Calculated properties

When CdCoFe₁₄ in Cmmm, orthorhombic (-1.2% (001) biaxial strain) is calculated with r2SCAN, the longest Fe bond length in the first coordination shell is 3.020 angstrom and the strain perpendicular to the (001) plane is 0.863 %.

We ran PBEsol on Fe4Co4PtNi in Amm2 and found that its longest Fe bond length in the first coordination shell is 2.574 angstrom.

When Ni₄PtFe₃ in C2/m, monoclinic (-3% (010) biaxial strain) is calculated with PBEsol, the longest Fe bond length in the first coordination shell is 2.569 angstrom and the strain perpendicular to the (010) plane is 3.845 %.

When MgLa2FeO6 in C2/m (at 4 GPa) is calculated with r2SCAN (remark: doubtful: the cells may be in different spin or electronic states, so their differences needn't come from the stated change), the longest Fe bond length in the first coordination shell is 1.894 angstrom and the relative volume change is -2.002 %.

We ran r2SCAN+D3(BJ) on C20H16Br4FeS8Se8 in P-1 and found that its longest Fe bond length in the first coordination shell is 2.378 angstrom.

We ran r2SCAN on Co₂FeB in Pnma, orthorhombic and found that its longest Fe bond length in the first coordination shell is 2.144 angstrom.

When Ni₄RhFe in Amm2, orthorhombic (+2% (001) biaxial strain) is calculated with PBEsol, the longest Fe bond length in the first coordination shell is 2.574 angstrom and the strain perpendicular to the (001) plane is -1.636 %.

When Fe9CoPt2 in C2/m (+1.5% biaxial strain in the (001) plane) is calculated with PBEsol, the longest Fe bond length in the first coordination shell is 3.032 angstrom and the strain perpendicular to the (001) plane is -1.177 %.